Computed values

rhombohedral VSnO2 (space group R-3m, No. 166) | GGA-PBEsol (remark: without LO-TO splitting) | top optical phonon: 484 cm-1
cubic AlYZn2 (space group Fm-3m, No. 225) | LDA (remark: without LO-TO splitting) | top optical phonon: 213 cm-1
Na2CuSbS4 (space group I-42m) | PET-MAD-S 1.6 (machine-learned potential) (remark: without LO-TO splitting) | top optical phonon: 353 cm-1
orthorhombic Ti2NbN3 (space group Immm, No. 71) | PET-MAD-S 1.6 (machine-learned potential) (remark: without LO-TO splitting) | top optical phonon: 554 cm-1
cubic ZnCu4In (space group F-43m, No. 216) | PET-OMat-S (machine-learned potential) (remark: without LO-TO splitting) | top optical phonon: 322 cm-1
trigonal ordered Zn0.5Cd0.5Se0.5Te0.5 (space group P3m1, No. 156) | GGA-PBEsol (remark: without LO-TO splitting) | top optical phonon: 206 cm-1
orthorhombic ordered PbSe0.4S0.4Te0.2 (space group Immm, No. 71) | PET-OMat-S (machine-learned potential) (remark: without LO-TO splitting) | top optical phonon: 195 cm-1
tetragonal Rb5RhSeO2 (space group P4/mmm, No. 123) | GGA-PBEsol (remark: without LO-TO splitting) | top optical phonon: 688 cm-1
monoclinic Nb3WTi2C6 (space group C2/m, No. 12) | SevenNet-0 (machine-learned potential) (remark: without LO-TO splitting) | top optical phonon: 649 cm-1
rhombohedral Si4SO7 (space group R3, No. 146) | MACE-MPA-0 (machine-learned potential) (remark: without LO-TO splitting) | top optical phonon: 858 cm-1
LuFeSi (space group Cmcm) | PET-OMat-S (machine-learned potential) (remark: without LO-TO splitting) | top optical phonon: 340 cm-1
Cu2N2C2SO (space group Pm) | SevenNet-l3i5+D3(BJ) (machine-learned potential) (remark: doubtful: it relaxed to a cell whose proportions differ from the given one's by over 8%; without LO-TO splitting) | top optical phonon: 2191 cm-1